Computed values

ZrO2(-111) (monoclinic, fluorinated surface, 18.0 F/nm²), reaction Zr* + 4 F* + 2 Zn(C2H5)2(g) → Zr vacancy + ZrF2(C2H5)2(g) + 2 ZnF(C2H5)(g) at a top Zr atom (originally bonded to 6 F; already out on the surface, 6.4 Å from its lattice site), on a reconstructed surface, cell area 1.33 nm²
functional: HSE06-D3(BJ)//r2SCAN+rVV10
remark: r2SCAN+rVV10 missed its lab check on which materials etch; the surface has many rebuilt forms, and lower ones may exist; the surface is metastable, as it has a lower form
overall reaction energy per atom removed: 4.81 eV